Compound; Theory; Remark; Result
WSSe/PtSTe vdW heterojunction; r²SCAN+rVV10; -; "E_bind 16.0 meV Å⁻²; d_int 3.74 Å; interface dipole energy -0.00341 eV"
BiOBr on CdI2; r²SCAN+rVV10; -; "E_bind 9.97 meV Å⁻²; d_int 3.66 Å; interface dipole energy 0.000122 eV"
MoSe2 on ZrS2; r²SCAN+rVV10; -; "E_bind 15.5 meV Å⁻²; d_int 3.43 Å; interface dipole energy -0.0956 eV"
GaS/HfS2 vdW heterojunction; r²SCAN+rVV10; -; "E_bind 13.3 meV Å⁻²; d_int 3.36 Å; interface dipole energy -0.0727 eV"
WS2/MoSSe vdW heterojunction; r²SCAN+rVV10; -; "E_bind 17.8 meV Å⁻²; d_int 3.50 Å; interface dipole energy 0.0284 eV"
HfS2/MoSSe vdW heterojunction; r²SCAN+rVV10; -; "E_bind 15.7 meV Å⁻²; d_int 3.43 Å; interface dipole energy 0.0566 eV"
ZrSe2/HfS2 vdW heterojunction; r²SCAN+rVV10; -; "E_bind 13.7 meV Å⁻²; d_int 3.36 Å; interface dipole energy 0.000908 eV"
ZrSe2/SiH vdW heterojunction; r²SCAN+rVV10; -; "E_bind 8.71 meV Å⁻²; d_int 2.71 Å; interface dipole energy 0.0416 eV"
ZrS2/PtTeSe vdW heterojunction; r²SCAN+rVV10; -; "E_bind 14.5 meV Å⁻²; d_int 3.32 Å; interface dipole energy 0.0632 eV"
WSeS/phosphorene vdW heterojunction; r²SCAN+rVV10; -; "E_bind 18.6 meV Å⁻²; d_int 3.40 Å; interface dipole energy -0.0269 eV"
Bi2Se3/phosphorene vdW heterojunction; r²SCAN+rVV10; unreliable, as it has next to no gap; "E_bind 16.5 meV Å⁻²; d_int 3.38 Å; interface dipole energy 0.0241 eV"
HfS3/HfSeS vdW heterojunction; r²SCAN+rVV10; -; "E_bind 15.1 meV Å⁻²; d_int 3.36 Å; interface dipole energy -0.0750 eV"
In2Se3-oct/BiOI vdW heterojunction; r²SCAN+rVV10; -; "E_bind 11.7 meV Å⁻²; d_int 3.62 Å; interface dipole energy 0.100 eV"
MoO3/MgAl2S4 vdW heterojunction; r²SCAN+rVV10; unreliable, as it has next to no gap; "E_bind 11.4 meV Å⁻²; d_int 3.03 Å"